Calculated properties

We ran r2SCAN on tetragonal Pd2CaP2 (P4/nmm, no. 129) and found that its width of the hyperbolic frequency range is 0.00 eV and its average interband contribution to Im(ε) in the 800–2500 nm range is 37.